DFT results

Compound  Symmetry  System  Theory  Remark  Result  expt.
monoclinic Au2AgNiIn2  C2  +3% isotropic strain within the (010) plane  PET-OMat-S (machine-learned potential)  -  lowest Γ-point phonon frequency excluding acoustic modes (imaginary reported as negative) 31.60 cm^-1  -
triclinic Hf2Te2Se5S3  P1  -  rVV10  -  hole effective mass (harmonic mean over directions) 0.180 m_0; Hill-averaged shear modulus GH 21.01 GPa; polycrystalline Young's modulus (Hill) 52.17 GPa; highest phonon frequency at q = 0 for the cell used in the calculation 286.8 cm^-1; energy relative to the composition-weighted average of HfTeSe4 and HfTeS4 in their C2/m forms -4.361 meV per atom; VRH Poisson's ratio 0.242  -
Sc4HfTiIn6  I4/mmm  -  LDA+SOC  -  net magnetization 0.01 μB/atom  -
monoclinic Pb2Zn2STe2Se  Pm  -  HSE06 hybrid DFT  -  volume 29.5 Å³/atom  -
tetragonal Cs2SrF4  I4/mmm  (001) in-plane biaxial strain of +1%, no out-of-plane cell relaxation  HSE06 hybrid DFT  -  lowest Γ-point phonon frequency excluding acoustic modes (imaginary reported as negative) 17.89 cm^-1  -
tetragonal Mg2ScSn  P4/mmm  6 GPa  HISS  without LO-TO splitting  highest Γ-point phonon frequency 316 cm^-1  -
cubic vanadium metal (V)  Im-3m  uniaxially strained by +0.75% along [111]  r2SCAN meta-GGA  -  cell parameter a 2.982 Å; density ρ 6.378 g/cc; mean nearest-neighbor separation 2.577 Å; minimum distance from V to its nearest neighbors 2.577 Å; maximum first-shell V–neighbour separation r_max 2.601 Å; mean strain normal to the load axis -0.328 %  unstrained V (Im-3m): density 6.022 g/cm³ (single crystal, 293 K); unstrained V (cubic, Im-3m): a = 3.02 Å
Sn3Si5  R3m  at 8 GPa  DFT (PBEsol)  without LO-TO splitting  highest Γ-point phonon frequency 501 cm^-1  -